At the r²SCAN+rVV10 level, AlN(10-10) + 2.2 Cl/nm² (adsorbed on the bare surface) (0.93 nm² surface cell) (remark: from a provisional projection) shows a ⟨ICOHP⟩ of Cl–Al bonds, added Cl bound to 1 Al of -7.39 eV and an ICOBI-derived mean bond order of Cl–Al bonds formed by added Cl having 1 Al in the first coordination shell of 0.85.